Calculated properties

alpha-Al2O3, vanadium on the Al site, neutral defect with 2 unpaired electrons; PBEsol; interatomic separation r(V-O) for the 3 O atoms closest to V: 1.94 Å; V–O distance (4th to 6th nearest O atoms): 2.03 Å